compound & symmetry & case & functional & remark & result \\
\hline
SrHfO3 & Imma & Bi substituting for Sr, 1 in 6 & r2SCAN+rVV10 & doubtful & net spin magnetic moment per cell 0.500 Bohr magnetons; maximum spin magnetic moment on a single atom 0.208 Bohr magnetons \\
La2BiAlO6 & R-3 & - & DFT (PBE) & - & direction-averaged hole mass m_h (harmonic mean) 2.019 m₀ \\
rock-salt cadmium monoxide & - & neutral native O interstitial, 32-atom supercell & DFT (PBE) & - & largest displacement magnitude among host-lattice atoms 0.709 Å \\
(010) Co2Si2TiV surface & #11 & 3.6 Å slab & WC & - & electronic density of states near the Fermi level (within about 0.2 eV) 0.911 states/eV per atom \\
CdHgIP & #25 & - & DFT (PBEsol) & - & K_0 36 GPa \\
TiMoGe2 & P-6m2 & - & DFT (PBE) & - & elastic tensor component C13 127.0 GPa; elastic tensor component C33 263.0 GPa; elastic tensor component C44 110.4 GPa; Poisson's ratio from the Hill-averaged bulk and shear moduli 0.287; polycrystalline P-wave velocity 5.673 km s⁻¹; polycrystalline transverse sound velocity 3.100 km s⁻¹ \\
Li2AgGe & R-3m & - & DFT (PBE) & - & calculated band gap 0.0 eV \\
(110) full-Heusler AlMnNi2 surface & - & 8.1 Å slab & DFT (PBEsol) & - & mean NN distance 2.426 Å; geometric slab thickness excluding atomic radii 6.176 Å; closest atom–atom distance 2.367 Å \\